First-principles data

[r²SCAN] AuNa4Tl (Fmmm, orthorhombic): D_calc = 5.19 g/cc, energy above the lowest-energy combination of other phases = 1 meV/atom, E_coh = 1.85 eV per atom, electronic density of states at the Fermi level N(EF) = 0.30 per eV per atom
[GGA-PBEsol] Mg5Rh8As3 (Pm-3m): fully quasi-harmonic average linear thermal expansivity at room temperature using the PBEsol functional = 15.3 10⁻⁶/K, fraction of the positive thermal expansion canceled by negative-Grüneisen modes at room temperature (PBEsol) = 0.0 %
[HSE] BaO3Po (R-3c, rhombohedral): computed minimum direct band gap = 0.25 eV, D_calc = 7.77 g/cc, energy above the lowest-energy combination of other phases = 10 meV/atom
[r²SCAN] Hg16Pb7Se5 (P4/mmm, tetragonal): D_calc = 10.86 g/cc, E_coh = 1.63 eV per atom, electronic density of states at the Fermi level N(EF) = 0.30 per eV per atom